{"formula": "amorphous GeSbTe (atomic ratio Ge:Sb:Te = 32:20:48)", "xc": "r2SCAN", "remark": "a learned potential made the glass", "static k value": 37.0}
{"formula": "amorphous Al–Sr–O (26.1 at.% Al, 17.4 at.% Sr and 56.5 at.% O)", "xc": "r²SCAN+rVV10", "remark": "a learned potential made the glass", "mass per unit volume [g/cc]": 3.636, "elastic modulus (E) [GPa]": 89.6, "mean coordination of the cations": 5.12, "average nearest-neighbor bond length [Å]": 2.204, "formation energy E_f [eV atom⁻¹]": -3.26}